Computed values

AgPtGa8 in C222 by r2SCAN meta-GGA (remark: doubtful: the cell and its end members may not have kept one structure) => mixing energy relative to PtGa₄ and AgGa₄ in the Ccce structure 9.868 meV/atom
WMoO6 in Pm, sheet, 2 layers by DFT-LDA (remark: doubtful) => ionization potential (IP) 7.72 eV
orthorhombic LaMnSi₂ (001) surface in Cmcm, t_film = 4.0 Å by r2SCAN meta-GGA => net magnetization 1.01 Bohr magnetons per atom
6H-ZnS in P63mc, (10-10) surface, 10.8 Å film by r2SCAN meta-GGA => ionization potential (IP) 5.30 eV [lab value: ZnS (phase not stated): ionisation energy = 7.5 eV]